DFT results

crystal & symmetry & system & theory & remark & substitutional energy [eV] \\
\hline
tetragonal SrPt2GaAl & I-4m2, #119 & Ni_Pt center, sublattice concentration 1/10 & TM & doubtful: it includes the strain energy of another functional's geometry & 1.25 \\
monoclinic Rb4CdZnSn2 & C2/m, #12 & Cu_Zn center, sublattice concentration 1/4 & LDA & doubtful: it includes the strain energy of another functional's geometry & 0.92 \\
FeSi-type PdAl & - & Ag_Pd center, sublattice concentration 1/16 & r2SCAN+rVV10 & doubtful & 1.44 \\
monoclinic Hf3Zr3CN3 & Cm, #8 & vanadium dopant on a Hf site (next to 3 N), sublattice concentration 1/9 & r2SCAN & - & 1.27 \\
AgCd2GaS4 & Pmn21 & Au substituting for Ag, 1 in 4 & r2SCAN & - & 0.67 \\
orthorhombic Ba2ScPd4Sb3 & C222, #21 & Sr_Ba center, sublattice concentration 1/6 & OFR2 & doubtful: it includes the strain energy of another functional's geometry & 0.05 \\
trigonal TaMoC2 & P3, #143 & Nb_Ta center (site 1 of 3), sublattice concentration 1/9 & PET-MAD-S 1.6 (machine-learned potential) & - & 0.12 \\
rhombohedral Ba5La3S8 & R-3m, #166 & Cs_Ba center (site 2 of 3), sublattice concentration 1/10 & r2SCAN & - & 1.89 \\
rhombohedral Mg2TiIn3S8 & R-3m, #166 & Bi_Mg center, sublattice concentration 1/4 & r2SCAN & doubtful: it includes the strain energy of another functional's geometry & 3.93 \\
tetragonal Ca2AuCu & P4/mmm, #123 & Ag_Cu center, sublattice concentration 1/8 & TM & doubtful: it includes the strain energy of another functional's geometry & -0.57 \\
tetragonal Co2HfSi2 & I4/mmm, #139 & Y_Hf center, sublattice concentration 1/5 & HSE06 & doubtful: it includes the strain energy of another functional's geometry & -0.23 \\
rhombohedral Sn2GeSi3N8 & R3m, #160 & Sb_Sn center (4-fold site), sublattice concentration 1/4 & HSE06 & doubtful: it includes the strain energy of another functional's geometry & 2.59 \\
antifluorite Mg2Ge & - & Co_Mg center, sublattice concentration 1/32 & r2SCAN & - & 1.75 \\
monoclinic Sc3In2AlN6 & P2/m, #10 & Si_In center, sublattice concentration 1/4 & PET-OMAD-S+D3(BJ) (machine-learned potential) & - & -1.58 \\
tetragonal Ti2Pt2NiCuAl2 & P-4m2, #115 & Ga_Cu center, sublattice concentration 1/4 & r2SCAN & - & 0.33 \\
TiRh3 & Pm-3m & Pb substituting for Ti, 1 in 8 & PBEsol & - & 2.91 \\
monoclinic PdSnSe3 & C2/m, #12 & Al_Pd center, sublattice concentration 1/6 & rVV10 & doubtful & -0.28 \\
tetragonal KNa2CrO4 & I-42m, #121 & Ba_K center, sublattice concentration 1/4 & r2SCAN & doubtful & -2.07 \\
rhombohedral SrIn2SnO6 & R3, #146 & Rb_Sr center, sublattice concentration 1/4 & HSE06 & doubtful: it includes the strain energy of another functional's geometry & 6.18 \\
MoIr3 & P63/mmc & Sb substituting for Mo, 1 in 6 & PET-OMat-S (machine-learned potential) & - & 2.09 \\
tetragonal In8N3As5 & I-4m2, #119 & Si_As center (site 1 of 2), sublattice concentration 1/10 & SOGGA & - & 1.17 \\
Pt4S2Se3Te3 & - & Bi_Te center (site 1 of 3) in a sheet, sublattice concentration 1/6 & r2SCAN+D3(BJ) & - & 0.21 \\
Mg2Al2Se5 & P-3m1 & Sn substituting for Al, 1 in 8 & r2SCAN+D3(BJ) & - & 2.39 \\
tetragonal CaYPd5Ge2 & P4/mmm, #123 & Al_Ge center, sublattice concentration 1/8 & PBEsol & - & -0.02 \\